DFT results

At the HSE06 level, substitutional vanadium on the Hf site in m-hafnium(IV) oxide (total magnetic moment 2 μB for q = -1 and 3 μB for q = -2) (remark: the host also self-traps holes; such energies were too low in their lab check) shows a vertical transition energy for radiative hole capture, initial charge state -2 of 3.56 eV.